{"formula": "Sc-substituted m-phase ZrO2 (P21/c) with a Sc cation fraction of 12.5% and a compensating O-vacancy fraction of 3.12%", "case": "lattice-matched to the polar phase's (001) plane under 0% biaxial strain, own minimum-energy orientation, cation disorder from a single Zr28Sc4O62 SQS", "xc": "DFT (LDA)", "remark": "not checked against measurements", "computed band gap (counting any defect levels) [eV]": 3.45}